Simulation summary

rev-vdW-DF2 gives adsorbed H2O on the ruthenium (0001) surface already bearing 1.9 methylcyclopentadienyl groups per square nanometer (1.59 nm² cell) (remark: this method missed its lab check on clean surfaces) an adsorption energy (negative values indicate binding) of -0.53 eV.